First-principles data

Sc$_6$Zr$_3$Ru$_4$Cd$_2$Zn$_3$ [P$\bar{3}$m1, no. 164] | r2SCAN+rVV10 | net moment: 0.00 μB per atom
MoMn$_3$As$_3$ [P$\bar{1}$, no. 2] | r2SCAN+rVV10 | net moment: 1.03 μB per atom
B$_2$O$_3$ (diboron trioxide) [I2$_1$3, no. 199] | r2SCAN meta-GGA | net moment: 0.00 μB per atom
YNiPt [Imma] | r2SCAN meta-GGA | net moment: 0.00 μB per atom
FeCoRhSbAs$_4$ [Cc, no. 9] | r2SCAN+rVV10 | net moment: 0.00 μB per atom
YSbSe$_4$ [C2/m, no. 12] | r2SCAN+rVV10 | net moment: 0.00 μB per atom
Zn$_2$TiMoN$_4$ [R3m, no. 160] | r2SCAN meta-GGA | net moment: 0.00 μB per atom
Be3P2 [Ia-3] | r2SCANh | net moment: 0.00 μB per atom
FeVO$_3$ [P$\bar{1}$, no. 2] | r2SCAN+U | net moment: 0.00 μB per atom [measured: FeVO3 (phase not stated): saturation moment per atom = 0.03 μB (4.2 K, at 11 kG, weak net moment, vibrating coil magnetometer)]
DyYbHf [P4/nmm, no. 129] | r2SCAN meta-GGA (remark: 4f moments left out) | net moment: 0.00 μB per atom
Mg$_2$Pd$_2$InSb$_3$ [P6$_3$mc, no. 186] | r2SCAN+rVV10 | net moment: 0.00 μB per atom
EuTa$_2$S$_6$ [P$\bar{1}$, no. 2] | r2SCAN meta-GGA (remark: the magnetic order is undecided) | net moment: 0.00 μB per atom
TaSb2 [C2/m] | r2SCAN meta-GGA | net moment: 0.00 μB per atom
Cs$_2$Mg$_2$Be$_3$F$_{12}$ [P2$_1$3, no. 198] | r2SCAN meta-GGA | net moment: 0.00 μB per atom
Y$_2$ReFe$_3$ [P6$_3$/mmc, no. 194] | r2SCAN meta-GGA | net moment: 0.00 μB per atom
NiIn$_3$O$_6$ [Ibca, no. 73] | r2SCAN+U | net moment: 0.10 μB per atom
Ba$_3$IrO$_6$ [R$\bar{3}$, no. 148] | r2SCAN meta-GGA | net moment: 0.00 μB per atom
Y$_7$Ge [P6$_3$/mmc, no. 194] | r2SCAN meta-GGA (remark: the magnetic order is undecided) | net moment: 0.18 μB per atom
Co$_7$Al$_6$ [I4/mmm, no. 139] | GGA-PBEsol (remark: the magnetic order is undecided) | net moment: 0.00 μB per atom
CuSnOF7 [C2/m] | r2SCAN+rVV10 | net moment: 0.00 μB per atom
SrYGaTe$_4$ [P2$_1$/m, no. 11] | r2SCAN meta-GGA | net moment: 0.00 μB per atom
AgCuHgSiS$_4$ [I$\bar{4}$, no. 82] | r2SCAN meta-GGA | net moment: 0.00 μB per atom
YMg3AsP2 [C2/m] | r2SCAN+rVV10 | net moment: 0.00 μB per atom
Ge3WN4 [P3m1] | r2SCAN meta-GGA | net moment: 0.00 μB per atom
NaGd4H3Br8 [Pm] | r2SCAN meta-GGA | net moment: 0.00 μB per atom
PaSn [Immm, no. 71] | r2SCAN+rVV10 | net moment: 0.00 μB per atom
LaCrCo$_8$Si$_4$ [I4/mcm, no. 140] | r2SCAN meta-GGA (remark: the magnetic order is undecided) | net moment: 0.65 μB per atom
La$_4$Cu$_3$In$_5$ [P$\bar{6}$m2, no. 187] | GGA-PBEsol | net moment: 0.00 μB per atom
B$_5$C$_{36}$N$_5$ [Cm, no. 8] | r2SCAN meta-GGA | net moment: 0.00 μB per atom
BeO (beryllium monoxide) [Pbca, no. 61] | r2SCAN meta-GGA | net moment: 0.00 μB per atom
H$_2$O (dihydrogen monoxide) [Cmc2$_1$, no. 36] | HSE06+D3 | net moment: 0.00 μB per atom
MgZn2Se3 [Cc] | r2SCAN meta-GGA | net moment: 0.00 μB per atom